C28H28CoN2O12 (P-1, No. 2) was studied in r2SCAN+rVV10, where its V/N equals 8.5 Å3/atom. Ba2GaGeP (P2_1/m, No. 11) was studied in r2SCAN+rVV10, where its density-of-states mass of conduction electrons equals 1.7 m_0, its conduction-band effective DOS at 300 K equals 5.4e+19 per cm³, its energy distance from the lowest conduction band to the next equals 0.00 eV, its hole mass equals 0.23 m_0, its hole DOS mass mdh equals 0.54 m_0 and its effective density of states in the valence band at 300 K equals 9.9e+18 per cm³. Within r²SCAN, La2Ir5Ga2 (R-3m, No. 166) is found to have a ⟨V_Bader⟩(La) of 19.6 Å3, a ⟨V_Bader⟩(Ir) of 20.0 Å3 and a ⟨V_Bader⟩(Ga) of 11.9 Å3. C6H3ClN2O4 (P212121) was studied in r2SCAN+rVV10, where its density-of-states mass of conduction electrons equals 7.5 m_0, its conduction-band effective DOS at 300 K equals 5.1e+20 per cm³, its energy distance from the lowest conduction band to the next equals 0.00 eV, its hole mass equals 2.5 m_0, its hole DOS mass mdh equals 2.6 m_0 and its effective density of states in the valence band at 300 K equals 1.1e+20 per cm³. HfZr2Ni4P4 (Pm, No. 6) was studied in HSE, where its calculated energy band gap equals 0.00 eV. Within r2SCAN+rVV10, C4H7InO5 (Cmcm, No. 63) is found to have a hole mass along the a-axis of 3.6 m_0, a b-axis hole effective mass of 4.7 m_0 and a hole effective mass along the c axis of 8.0 m_0. Within r2SCAN+rVV10, C9H10ClNO (P-1, No. 2) is found to have an electron effective mass at 24° from the normal to the ac plane of 3.1 m_0, a me* at 13° from [01−1] of 6.1 m_0 and a me* at 7° from the (100) plane normal of 12 m_0. Sn4SiSe6 (Cc, No. 9) was studied in r2SCAN+rVV10, where its formation energy per atom equals -0.38 eV per atom.